First-principles data

When a LaAgOSe(100) slab (P4/nmm, #129) (6.1 Å thick) is calculated with PBEsol, the surface energy is 0.92 J/m2.
When Pu-site Bi (Bi_Pu) in Rb₂PuCl₆ (P-3m1, #164) (25% Bi substitution) is calculated with HSE06, the calculated widest gap near the Fermi level is 2.638 eV, the net spin moment of the cell is 11 μB and the largest spin moment on one atom is 4.231 μB.